compound	symmetry	case	method	IP [eV]
(11-20) GeN2Zn surface	R3m	4.8 Å thick	PBE	5.61
(100) ordered Ge0.5Si0.5O2 surface	Pmn21	6.9 Å thick	PBEsol	6.83
FH3O	Pnma	two-dimensional (2D) nanosheet, 1-layer	PBEsol+D3(BJ)	8.84
(11-20) Ge4SSnTe4 surface	R3m	8.4 Å thick	WC	4.75
ClCrO	-	two-dimensional (2D) nanosheet	PBEsol	5.52
(100) BaCdFP surface	P4/nmm	6.6 Å thick	PBE+D3(BJ)	3.64
In2NP	-	(100) film, about 8 Å thick (on the ordered crystal's own axes)	LDA	5.56
3C-SiC	F-43m	(110) surface, 13.9 Å film, hydrogen-capped	rSCAN	5.32